An F atom (bonded to 2 Mo of the surface) of reacted ClF3 (split into Cl (on Mo) and 3 × F (on Mo)) on O(2×1)/Mo(110) with threefold-hollow adsorption at θ_O = 0.5 (surface coverage 0.89 nm⁻²) was studied in r2SCAN+rVV10 (remark: other products may be lower), where its shortest F–Mo bond length to the surface equals 2.07 angstrom, its distance from F to the farthest surface Mo atom bonded to it equals 2.14 angstrom and its perpendicular height above the outermost heavy atom of the adsorbate-free substrate equals 0.5 angstrom.